DFT results

When a random alloy of Ba2Ir0.467Sn0.533O4 (I4/mmm) is calculated with HSE06 hybrid DFT, the calculated band-gap energy is 1.3 eV.

When SnSbTe₃ (P2₁/m, monoclinic) is calculated with r²SCAN+rVV10, the calculated band-gap energy is 0.0 eV.

We ran r²SCAN+rVV10 on HfPoS (P3m1) and found that its calculated band-gap energy is 0.0 eV.

When a random mixed crystal of Sn₀.₈₅₇Nb₀.₁₄₃Se₂ (P3̄m1, trigonal) is calculated with HSE06 hybrid DFT, the calculated band-gap energy is 0.5 eV.

When a random mixed crystal of Ni₀.₇₅Mn₀.₂₅O (Fm3̄m, cubic) is calculated with HSE06 hybrid DFT, the calculated band-gap energy is 3.0 eV.

When a random mixed crystal of Sn₀.₈₅₇W₀.₁₄₃S₂ (P3̄m1, trigonal) is calculated with HSE06 hybrid DFT, the calculated band-gap energy is 0.8 eV.

We ran HSE06 hybrid DFT on a random mixed crystal of Ag₂Zn₀.₇₅Fe₀.₂₅SiS₄ (Pc, monoclinic) and found that its calculated band-gap energy is 3.0 eV.

We ran r2SCAN meta-GGA on ordered ZnTe₀.₂Se₀.₈ (R3m, rhombohedral) and found that its calculated band-gap energy is 1.0 eV.